gaseous B2H6, name: diborane by ωB97M-V//ωB97X-D3(BJ) → hydrogen 1s content of the orbital vacated by vertical electron removal 56 %, boron 2p content of the orbital vacated by vertical electron removal 40 %, root-mean-square (RMS) radius of the orbital from which the electron is removed in vertical ionization 1.8 Å
gaseous FeH2, name: iron dihydride by ωB97M-V//ωB97X-D3(BJ) → hydrogen 1s content of the orbital vacated by vertical electron removal 96 %, root-mean-square (RMS) radius of the orbital from which the electron is removed in vertical ionization 1.9 Å
gaseous [LiH]2, name: lithium hydride dimer by ωB97M-V//ωB97X-D3(BJ) → hydrogen 1s content of the orbital vacated by vertical electron removal 95 %, proportion of the orbital vacated on vertical ionisation lying outside the occupied shells of the free atoms 5 %, root-mean-square (RMS) radius of the orbital from which the electron is removed in vertical ionization 1.8 Å